crystal  functional  remark  Δ$_{r}$E for separately adsorbed species [eV]
Al(CH$_{3}$)$_{3}$* → Al(CH$_{3}$)$_{2}$* + CH$_{3}$* on Cu(111)  r2SCAN+rVV10//rev-vdW-DF2  this method puts whole depositions too far uphill  -0.01